crystal  symmetry  system  theory  electron mass in HSE06 without spin-orbit coupling, in the lightest direction [mₑ]  electron mass in HSE06 without spin-orbit coupling, in the heaviest direction [mₑ]  assured density-of-states mass of the electrons in HSE06 without spin-orbit coupling [mₑ]  complexity factor of the electrons in HSE06 without spin-orbit coupling  assured complexity factor of the electrons in HSE06 without spin-orbit coupling  least vertical distance from the electrons' band to the next, near its edge, in HSE06 without spin-orbit coupling [eV]
Ga2HgSi6Se2  P-3m1, #164  carriers: electrons  hybrid DFT (HSE06)  0.23  7.65  2.14  15.8  15.8  0.06